Simulation summary

Compound & Symmetry & System & Method & Result \\
\hline
Ba4P2O & I4/mmm & (112) surface, ending in half a plane of O over P & r²SCAN+rVV10 & computed gap at face 0.81 eV \\
(110)-oriented monoclinic Sc$_2$Mn$_3$Ru surface & C2/m, No. 12 & terminated by half a layer of Mn, with Sc beneath & DFT-r2SCAN & surface energy 1.9 J/m² \\
YFe2Si2 & I4/mmm & (101) surface, ending in Y over Fe and, on the other side, ending in Fe over Si & DFT-r2SCAN & mean surface energy 1.97 J/m²; mean tensile surface stress averaged over directions -0.2 N/m \\
monoclinic Sr$_2$Bi$_2$O$_2$Se$_3$ & C2/m, No. 12 & Eu incorporated on the Bi sublattice & r²SCAN with HSE06 band edges & emission width at 300 K (electron capture at charge 0) 0.31 eV \\